vdW-DF predicts that a neutral Si-on-Sn antisite in SnSi5C6 (space group P3m1) (48-atom cell, from the pure elements) (remark: doubtful: it includes the strain energy of another functional's geometry) has a formation energy of -4.33 eV.
PBE gives the Ir_Zn× defect in ZnIrHfCa (space group F-43m, #216) (32-atom cell, from the pure elements) (remark: doubtful: it includes the strain energy of another functional's geometry) a formation energy of -1.26 eV.
rev-vdW-DF2 gives a neutral Ge interstitial in Si5C4Ge (space group Cm) (30-atom cell, from the pure elements) (remark: doubtful: it includes the strain energy of another functional's geometry) a formation energy of 7.02 eV.
r²SCAN gives a neutral C interstitial in Fe2CoNiB2 (space group Fmm2) (36-atom cell, from the pure elements) (remark: doubtful: it includes the strain energy of another functional's geometry) a formation energy of 3.86 eV.
SevenNet-0 (machine-learned potential) gives the V_Fe× defect in Fe₂CaPAs (space group I4mm, #107) (25-atom cell, from the pure elements) a formation energy of 1.04 eV.
PBE gives a neutral Pb-on-Se antisite in Pb2SSe (space group R-3m) (52-atom cell, from the pure elements) (remark: doubtful: it includes the strain energy of another functional's geometry) a formation energy of 3.18 eV.
LDA gives the V_Si× defect in rutile-type silicon dioxide (24-atom cell, Si-rich) (remark: doubtful: it includes the strain energy of another functional's geometry) a formation energy of 14.71 eV.
r²SCAN predicts that the Th_Pd× defect in Al₈Pd₄Th (space group C2/m, #12) (26-atom cell, from the pure elements) has a formation energy of 4.95 eV.
PET-OMat-S (machine-learned potential) predicts that a neutral Hf-on-Ba antisite (site 1 of 2) in Ba3Hf2SnO9 (space group P-3m1) (30-atom cell, from the pure elements) has a formation energy of 1.47 eV.
PET-MAD-S 1.6 (machine-learned potential) predicts that a neutral Hg vacancy (next to 3 Se and 1 Te) in Hg2SeTe (space group R3m) (28-atom cell, from the pure elements) has a formation energy of 1.56 eV.
r²SCAN gives the Cuᵢ× defect in β-pearl ash (36-atom cell, from the pure elements) a formation energy of 4.15 eV.
PBE predicts that the Sc_Al× defect (site 1 of 3) in Al₃ScO₆ (space group R3, #146) (40-atom cell, from the pure elements) has a formation energy of -0.60 eV.
MACE-MPA-0 (machine-learned potential) gives the V_O× defect (3-fold site) in Ba₂H₃NO₆ (space group P-62m, #189) (24-atom cell, from the pure elements) (remark: doubtful) a formation energy of 1.55 eV.
r²SCAN gives a neutral O interstitial in NiCr2O4 (space group Fd-3m) (28-atom cell, from the pure elements) (remark: doubtful: the cells may differ in a second way, such as a distortion that only some of them made, so their differences needn't come from the stated change) a formation energy of -0.08 eV.
PET-OMat-S (machine-learned potential) gives the V_Mo× defect (site 2 of 2) in ordered W₀.₂₅Mo₀.₇₅N (space group P-3m1, #164) (32-atom cell, from the pure elements) a formation energy of -0.11 eV.
PBEsol gives the V_Sb× defect in ordered AlSb₀.₅As₀.₅ (space group P-4m2, #115) (32-atom cell, from the pure elements) (remark: doubtful: it includes the strain energy of another functional's geometry) a formation energy of 3.25 eV.
PBE predicts that the V_Zn× defect in spinel Co₂ZnS₄ (28-atom cell, from the pure elements) has a formation energy of 2.07 eV.
PET-OMat-S (machine-learned potential) predicts that the V_N× defect (next to 1 Mo and 3 W) in ordered W₀.₅Mo₀.₅N (space group P3m1, #156) (36-atom cell, from the pure elements) has a formation energy of 1.49 eV.
MACE-MPA-0 (machine-learned potential) gives a neutral In-on-As antisite in In3GaAs4 (space group P-43m) (32-atom cell, from the pure elements) a formation energy of 1.47 eV.
PBEsol gives the V_Ni× defect in Ni₂CoSi₆ (space group Immm, #71) (36-atom cell, from the pure elements) a formation energy of 2.64 eV.
PBE gives a neutral Sb vacancy (next to 3 Al and 1 In) in InAlSb2 (space group R3m) (28-atom cell, from the pure elements) (remark: doubtful: it includes the strain energy of another functional's geometry) a formation energy of 2.66 eV.
r²SCAN+D3(BJ) predicts that the V_O× defect in argutite (germanium oxide) (48-atom cell, Ge-rich) has a formation energy of 2.40 eV.
PET-OMAD-S (machine-learned potential) predicts that the Te_Se× defect in a sheet of HfSeTe (48-atom cell, from the pure elements) has a formation energy of 0.75 eV.
MACE-MPA-0 (machine-learned potential) predicts that a neutral Al vacancy (site 1 of 3) in Al3GaO6 (space group R3) (40-atom cell, from the pure elements) has a formation energy of 11.93 eV.
r²SCAN+rVV10 gives the Alᵢ× defect in dhcp aluminum (space group P6₃/mmc, #194) (48-atom cell, from the pure elements) (remark: doubtful: it includes the strain energy of another functional's geometry) a formation energy of 2.66 eV.
PBE+D3(BJ) predicts that the V_Zn× defect (site 2 of 2) in 4H-zinc(II) sulfide (32-atom cell, Zn-rich) (remark: doubtful: it includes the strain energy of another functional's geometry) has a formation energy of 4.04 eV.
PET-OMat-S (machine-learned potential) predicts that the V_Te× defect in SnPbSTe (space group R3m, #160) (28-atom cell, from the pure elements) has a formation energy of 1.70 eV.
r²SCAN gives the V_Zr× defect in zirconium diarsenide (space group Pnma, #62) (24-atom cell, Zr-rich) a formation energy of 4.53 eV.
optB88-vdW predicts that the V_Zr× defect in ZrHf₂C₃ (space group P-3m1, #164) (24-atom cell, from the pure elements) (remark: doubtful: it includes the strain energy of another functional's geometry) has a formation energy of 9.34 eV.
PBEsol gives the V_O× defect (next to 4 Mg and 2 Zn) in Zn₂Mg₅O₇ (space group C2/m, #12) (56-atom cell, from the pure elements) a formation energy of 5.53 eV.
LDA gives the Cuᵢ× defect in CuAu-ordered GaP₀.₅As₀.₅ (32-atom cell, from the pure elements) a formation energy of 2.13 eV.
r²SCAN+D3(BJ) predicts that the Cuᵢ× defect in TaWS₃Se (space group P3m1, #156) (36-atom cell, from the pure elements) has a formation energy of 1.39 eV.